Calculated properties

At the vdW-DF2 level, ZnMe2 adsorbed on bare RuAl(110) (coverage 1.00 per nm², reacted: split into ZnCH3 (on Ru) and CH3 (on Al and Ru), 1 Zn-C bond opened) (remark: the same calculation in r2SCAN+rVV10 missed its lab check; other products may be lower) shows a reactive chemisorption energy, gas-phase reference (negative = exothermic) of -1.07 eV.
At the r2SCAN+rVV10 level, the reaction Si-H* + BCl3 → Si-BCl2* + HCl (ligand exchange on a hydrogen-ended surface) on Si0.5Ge0.5(100)-(2×1):H surface (one H per dimer atom) (A = 1.22 nm² per surface cell) (remark: not checked against measurements; one random arrangement of the alloy) shows an activation energy from the adsorbed state of 1.44 eV, a ΔE‡ measured from the infinitely separated reactants of 1.16 eV, a reverse barrier from the adsorbed products of 0.78 eV and an overall energy barrier including desorption (largest rise from any state to a later one) of 1.44 eV.
At the PBE0-D3(BJ)//ωB97X-D3(BJ) level, the gas-phase dissociative ionization e⁻ + SiH3(NsBu2) → SiH2(NsBu2) + H⁺ + 2 e⁻ (remark: not checked against measurements) shows a reaction threshold energy from thermochemistry at 0 K of 17.19 eV.
At the HSE06//r2SCAN+rVV10 level, the reaction HF(g) → HF(surface, split or whole) on HF/GaAs(110) (2.2 molecules nm⁻² adsorbed on the clean surface) (surface area of 1.35 nm² per cell) (remark: r2SCAN+rVV10 missed its lab check on metals) shows an avg. reaction energy, zero to current coverage of -0.80 eV and an interval-averaged reaction energy (coverage from 0.7/nm² to the current coverage) of -0.85 eV.